Si, Te–vacancy pair moving on the Si sublattice, net charge 0, unpaired electrons: 2; r²SCAN (remark: If the spin changes on the way, to 0 unpaired electrons, the barrier in r2SCAN could be as low as 1.95 eV; If the spin changes on the way, to 0 unpaired electrons, the barrier in HSE06 could be as low as 1.97 eV); ΔEm for 3D migration 2.09 eV; maximum saddle-point energy of jumps in which the solute moves 0.41 eV
Cs3MnO3 in P-1, (001) surface, ending in O over Cs; r2SCAN+U (remark: The ionisation energy lies outside the usual range, so it may be wrong); m_loc of the uppermost Mn sites 3.13 Bohr magnetons
shcherbinaite (V2O5), O self-interstitial; HSE (remark: further charges may be stable); (2−/0) transition level above the valence band 2.92 eV; (2−/0) transition level below the conduction band 0.45 eV
orthorhombic magnesium mercury telluride (MgHg2Te3) in Cmc21, missing Te atom, 8b position, fractional coordinates 0.16, 0.33, 0.87, optimal growth conditions for forming the defect; r2SCAN+rVV10 with HSE06 band edges (remark: further charges may be stable); formation energy at the VBM for charge state +2 0.52 eV; formation energy at the VBM for charge state 0 1.31 eV
orthorhombic CaZrO3 in Pnma, neutral Zr vacancy, Zr-rich; r²SCAN; defect formation energy 16.0 eV
cubic ordered Ga0.875Al0.125Sb in F-43m, Sb antisite on the Ga site, Wyck. 4a, frac. coords. 0 0 0; r2SCAN+rVV10 with HSE06 band edges (remark: further charges may be stable); zero-phonon line for electron capture in charge state +2 0.64 eV; relaxation energy for electron capture in charge state +2 0.11 eV; average phonon energy ⟨ħω⟩ for electron trapping at a defect of charge +2 17 meV; lower limit of the Huang-Rhys parameter for electron capture at q = +2 6.6; classical NMP barrier (e⁻ capture, initial charge state +2) 0.63 eV; luminescence band maximum for radiative capture of an electron by the defect with charge +2 0.53 eV
hexagonal neodymium gold antimonide (NdAuSb) in P63/mmc, (10-10) facet, terminated by 0.5 Nd (out of 2 Nd), with Au (out of AuSb), Sb (out of AuSb), 1.5 Nd (out of 2 Nd) and AuSb beneath; r²SCAN; directionally averaged tensile surface stress 0.5 N/m
trirutile-type NiTa2O6; r2SCAN+U; closest Ta–O contact distance 1.97 Å; closest Ni–O contact distance 2.07 Å